First-principles data

At the rev-vdW-DF2 level, Sn4PtS5Se5 (space group Cm, no. 8) (remark: doubtful) shows a harmonic mean of the directional hole effective masses of 0.450 m0.
At the DFT (PBEsol) level, Ta4Ru2NiPdSn4 (space group I-4) shows a harmonic mean of the directional hole effective masses of 0.549 m0, a Hill-averaged shear modulus GH of 73.14 GPa, an isotropic Young's modulus in the Voigt–Reuss–Hill (VRH) scheme of 192.4 GPa, an ω_max(Γ) of the simulation cell of 247.9 cm⁻¹, a ΔE_mix vs. I-42d Ta2RuNiSn2 and I-42d Ta2RuPdSn2 of 2.688 meV atom⁻¹ and a Hill-averaged Poisson ratio of 0.315.
According to DFT (LDA), Sc2InN3 (space group I4/mmm, no. 139) (remark: doubtful) has a harmonic mean of the directional hole effective masses of 0.370 m0.
According to GAM, Ca6SO2Cl6 (space group P-31m, no. 162) has a harmonic mean of the directional hole effective masses of 1.709 m0.
According to DFT (LDA), SrPbZn2O2S2 (space group P3m1, no. 156) has a harmonic mean of the directional hole effective masses of 1.245 m0.
At the MS-B86bl level, CdGaAsS (space group R3m) shows a harmonic mean of the directional hole effective masses of 0.125 m0.
According to DFT (r2SCAN), Sc2S2Te (space group Immm, no. 71) has a harmonic mean of the directional hole effective masses of 0.292 m0.
At the rVV10 level, PdSe6I2 (space group P-1, no. 2) shows a harmonic mean of the directional hole effective masses of 0.886 m0.